DFT results

crystal; space group; case; theory; remark; result
4H-SiC; P63mc; Cd_Si, 4H polytype, charge 0, spin 1, on the hexagonal site of Si, about Cs symmetry, nucleus: C with 4 Si at 1.88 to 1.89 Å, 2.89 Å from the atom with the most spin, mean of 2 alike; r2SCAN on HSE06 geometries; in a test radical the isotropic part was over 25% off the all-electron value; "A_iso(¹³C) 8.31 MHz; ¹³C anisotropic hyperfine parameter b (A∥ = a + 2b) 4.33 MHz"
C; Fd-3m; Fe_C, charge +1, spin 1/2, about D2d symmetry, nucleus: C with 4 C at 1.54 Å, 3.56 Å from the atom with the most spin, mean of 2 alike; DFT-HSE06; -; "A_iso(¹³C) 0.41 MHz; ¹³C anisotropic hyperfine parameter b (A∥ = a + 2b) 0.55 MHz; N↑ − N↓ in the atom's Voronoi cell 0.000 electrons"